With HSE06, we obtain for the francium nickel fluoride Fr2NiF6 (Fm-3m) ((001) biaxial strain, ε = -0.75%) a D_calc of 5.328 g/cc, a mean nearest-neighbour (NN) spacing of 2.110 Å, a distance from fluorine to the closest atom in its first coordination shell of 1.778 Å and a longest F–neighbour distance in the first coordination sphere of 1.779 Å.
Calculations on Co5Al6 intermetallic (Immm) with r²SCAN yield a D_calc of 5.682 g/cc, a mean nearest-neighbour (NN) spacing of 2.425 Å, a cell parameter a of 4.002 Å, a b of 5.564 Å, a cell parameter along the c axis of 11.98 Å and an average Co-site bond length (first coordination sphere) of 2.577 Å.
With r²SCAN, we obtain for the lead titanium oxide PbTi4O9 (C2) a D_calc of 4.687 g/cc, a mean nearest-neighbour (NN) spacing of 1.869 Å, a cell parameter a of 7.592 Å, a b of 11.32 Å, a cell parameter along the c axis of 4.997 Å and a β (conventional cell) of 116.5 degrees.
Calculations on O6TeW (P-3) with r²SCAN yield a D_calc of 6.970 g/cc, a mean nearest-neighbour (NN) spacing of 1.905 Å, a cell parameter a of 5.064 Å and a cell parameter along the c axis of 13.11 Å.
Calculations on the potassium gold selenide KAuSe (P4/nmm) with r²SCAN yield a D_calc of 6.738 g/cc, a mean nearest-neighbour (NN) spacing of 2.967 Å, a cell parameter a of 4.485 Å, a cell parameter along the c axis of 7.719 Å and an avg. NN distance at the Au site (4 neighbors) of 2.805 Å.
Calculations on In6SeSn3Te11 (Cm) with r²SCAN+rVV10 yield a D_calc of 6.419 g/cc, a mean nearest-neighbour (NN) spacing of 2.932 Å, a cell parameter a of 7.415 Å, a b of 12.85 Å, a cell parameter along the c axis of 13.95 Å and a β (conventional cell) of 100.2 degrees.
With r²SCAN, we obtain for the chromium iridium cobalt silicide Cr4IrCoSi2 (P-4m2) (remark: doubtful) a D_calc of 8.628 g/cc, a mean nearest-neighbour (NN) spacing of 2.474 Å, a cell parameter a of 4.062 Å, a cell parameter along the c axis of 6.011 Å and an average Cr-site bond length (first coordination sphere) of 2.669 Å.
Calculations on the hafnium tin vanadium sulfide HfSnVS6 (P312) with r²SCAN+D3(BJ) yield a D_calc of 4.740 g/cc, a mean nearest-neighbour (NN) spacing of 2.435 Å, a cell parameter a of 6.163 Å, a cell parameter along the c axis of 5.756 Å and an avg. NN distance at the Sn site (6 neighbors) of 2.556 Å.
Calculations on the strontium lutetium fluoride SrLuF5 (C2/c) with r²SCAN yield a D_calc of 6.401 g/cc, a mean nearest-neighbour (NN) spacing of 2.266 Å, a cell parameter a of 4.259 Å, a b of 15.52 Å, a cell parameter along the c axis of 5.622 Å and a β (conventional cell) of 93.11 degrees.
With PBEsol, we obtain for Ta3Fe2Au intermetallic (P4/mmm) a D_calc of 15.87 g/cc, a mean nearest-neighbour (NN) spacing of 2.643 Å, a cell parameter a of 2.892 Å, a cell parameter along the c axis of 10.66 Å and an average Ta-site bond length (first coordination sphere) of 2.787 Å.
With r²SCAN, we obtain for Fe5Ni3 intermetallic (I4/mmm) a D_calc of 8.199 g/cc, a mean nearest-neighbour (NN) spacing of 2.450 Å, a cell parameter a of 4.103 Å, a cell parameter along the c axis of 10.96 Å and an avg. NN distance at the Ni site (8 neighbors) of 2.465 Å.
Calculations on Pt2Co3In3 intermetallic (P-62m) with r²SCAN yield a D_calc of 11.18 g/cc, a mean nearest-neighbour (NN) spacing of 2.561 Å, a cell parameter a of 6.295 Å, a cell parameter along the c axis of 3.946 Å and an avg. NN distance at the Pt site (9 neighbors) of 2.741 Å.
With PBEsol, we obtain for the manganese cobalt silicide MnCoSi (I4mm) a D_calc of 7.383 g/cc, a mean nearest-neighbour (NN) spacing of 2.350 Å, a cell parameter a of 2.633 Å, a cell parameter along the c axis of 9.211 Å and an avg. NN distance at the Si site (14 neighbors) of 2.554 Å.
Calculations on Nb (R-3m) with r²SCAN yield a D_calc of 8.330 g/cc, a mean nearest-neighbour (NN) spacing of 2.855 Å, a cell parameter a of 2.855 Å, a cell parameter along the c axis of 23.62 Å and an avg. NN distance at the Nb site (12 neighbors) of 2.977 Å. In experiments on Nb (bcc, Im-3m), the density is 8.6 g/cm³ (293 K).
With r²SCAN, we obtain for Mg3LaZr2 intermetallic (P4/mmm) a D_calc of 4.448 g/cc, a mean nearest-neighbour (NN) spacing of 3.163 Å, a cell parameter a of 3.241 Å, a cell parameter along the c axis of 14.01 Å and an avg. NN distance at the Zr site (13 neighbors) of 3.266 Å.
Calculations on ε-FeSi (P2_13) (+1.5% [110] uniaxial strain) with HSE06 yield a D_calc of 6.564 g/cc, a mean nearest-neighbour (NN) spacing of 2.245 Å, a distance from iron to the closest atom in its first coordination shell of 2.236 Å, a longest Fe–neighbour distance in the first coordination sphere of 2.716 Å and a strain averaged over the two transverse directions of -0.298 %. Experiment gives unstrained FeSi (P213) a density of 6.17 g/cm³.
With r²SCAN, we obtain for C2NSc6 (C2/m) a D_calc of 3.318 g/cc, a mean nearest-neighbour (NN) spacing of 2.257 Å, a cell parameter a of 14.45 Å, a b of 3.304 Å, a cell parameter along the c axis of 6.648 Å and a β (conventional cell) of 103.9 degrees.
Calculations on Mn3Zn intermetallic (R-3m) with PBEsol yield a D_calc of 8.638 g/cc, a mean nearest-neighbour (NN) spacing of 2.425 Å, a cell parameter a of 2.492 Å, a cell parameter along the c axis of 24.68 Å and an avg. NN distance at the Mn site (12 neighbors) of 2.484 Å.
With r²SCAN, we obtain for AlB4N5 (Imm2) a D_calc of 3.470 g/cc, a mean nearest-neighbour (NN) spacing of 1.593 Å, a cell parameter a of 2.657 Å, a b of 13.40 Å, a cell parameter along the c axis of 3.770 Å and an avg. NN distance at the Al site (4 neighbors) of 1.806 Å.
With r²SCAN, we obtain for Al3As3Bi2In2 (Imm2) a D_calc of 5.561 g/cc, a mean nearest-neighbour (NN) spacing of 2.598 Å, a cell parameter a of 4.305 Å, a b of 4.306 Å, a cell parameter along the c axis of 30.71 Å and an avg. NN distance at the Bi site (4 neighbors) of 2.773 Å.
With r²SCAN, we obtain for Ba4Co2AuZn intermetallic (P-6m2) a D_calc of 5.163 g/cc, a mean nearest-neighbour (NN) spacing of 2.979 Å, a cell parameter a of 4.472 Å, a cell parameter along the c axis of 17.26 Å and an avg. NN distance at the Co site (3 neighbors) of 2.582 Å.
Calculations on the cobalt tantalum silicide Co6TaSi4 (P-6m2) with PBEsol yield a D_calc of 8.620 g/cc, a mean nearest-neighbour (NN) spacing of 2.261 Å, a cell parameter a of 6.422 Å, a cell parameter along the c axis of 3.489 Å and an avg. NN distance at the Ta site (12 neighbors) of 2.806 Å.
With r²SCAN, we obtain for the copper cadmium hafnium selenide Cu2CdHfSe4 (Aem2) a D_calc of 6.228 g/cc, a mean nearest-neighbour (NN) spacing of 2.440 Å, a cell parameter a of 8.112 Å, a b of 8.329 Å and a cell parameter along the c axis of 11.58 Å.
Calculations on Cs4InCuAs2 (C2/m) with r²SCAN yield a D_calc of 4.862 g/cc, a mean nearest-neighbour (NN) spacing of 3.051 Å, a cell parameter a of 8.598 Å, a b of 11.35 Å, a cell parameter along the c axis of 6.026 Å and a β (conventional cell) of 92.23 degrees.
Calculations on double perovskite BiCl6Cs2Cu with PBEsol yield a D_calc of 4.474 g/cc, a mean nearest-neighbour (NN) spacing of 2.733 Å, a cell parameter a of 10.37 Å and an avg. NN distance at the Bi site (4 neighbors) of 2.716 Å.
With PBEsol, we obtain for TiBi intermetallic (P2_13) a D_calc of 10.18 g/cc, a mean nearest-neighbour (NN) spacing of 2.848 Å, a cell parameter a of 5.513 Å and an avg. NN distance at the Ti site (13 neighbors) of 3.154 Å.
With r²SCAN+D3(BJ), we obtain for the zirconium tantalum vanadium sulfide ZrTa2VS8 (P2/m) a D_calc of 5.272 g/cc, a mean nearest-neighbour (NN) spacing of 2.455 Å, a cell parameter a of 5.998 Å, a b of 3.437 Å, a cell parameter along the c axis of 11.62 Å and a β (conventional cell) of 90.07 degrees.
With r²SCAN, we obtain for the calcium tin bismuth oxide CaSnBi2O8 (Immm) a D_calc of 7.007 g/cc, a mean nearest-neighbour (NN) spacing of 2.089 Å, a cell parameter a of 7.016 Å, a b of 7.118 Å and a cell parameter along the c axis of 13.38 Å.
Calculations on AuAg2Sn2 intermetallic (Pmma) with r²SCAN yield a D_calc of 9.795 g/cc, a mean nearest-neighbour (NN) spacing of 2.832 Å, a cell parameter a of 5.642 Å, a b of 4.571 Å, a cell parameter along the c axis of 8.548 Å and an average Ag-site bond length (first coordination sphere) of 2.973 Å.
With PBEsol, we obtain for the indium bismuth telluride InBi2Te4 (Pbam) a D_calc of 7.697 g/cc, a mean nearest-neighbour (NN) spacing of 3.007 Å, a cell parameter a of 7.731 Å, a b of 12.41 Å, a cell parameter along the c axis of 4.690 Å and an average Te-site bond length (first coordination sphere) of 3.127 Å.
With PBEsol, we obtain for Co2Ir3Al4 intermetallic (Pmmm) a D_calc of 9.147 g/cc, a mean nearest-neighbour (NN) spacing of 2.485 Å, a cell parameter a of 4.192 Å, a b of 4.204 Å, a cell parameter along the c axis of 8.266 Å and an avg. NN distance at the Ir site (10 neighbors) of 2.560 Å.
With r²SCAN, we obtain for the chromium silver selenide Cr3AgSe8 (C2/m) (ferromagnetic (010) sheets with alternating magnetization) a D_calc of 5.210 g/cc and a mean nearest-neighbour (NN) spacing of 2.292 Å.